DFT-PBEsol predicts that a supported Nb6 cluster on low-cristobalite SiO₂(101) covered with OSiMe3 at 2.4 groups/nm² and OH at 2.4 groups/nm² (lowest form found, unreacted with the surface) (remark: the same calculation in r2SCAN+rVV10 missed its lab check; may include a change of the surface itself; an atom lies within the surface; rests on an intact structure that is metastable against reacting with the surface; the program warned about an electronic state; a cluster reacted with the surface in this method; the flat form isn't level) has a binding energy per atom against free atoms (positive if bound) of 5.01 eV.